Simulation summary

r²SCAN+D3(BJ)-ATM predicts that Rb2PdCdHgCl8 [Cm, #8] (remark: doubtful: the cell and its end members may not have kept one structure) has a ΔE_mix vs. C2/m Rb2PdHg2Cl8 and C2/m Rb2PdCd2Cl8 of 4.831 meV per atom.